First-principles data

formula	space group	method	density [g/cm³]	energy above competing phases [meV/atom]
monoclinic Ti$_2$Sc$_2$O$_7$	C2/m	DFT-PBEsol	3.47	16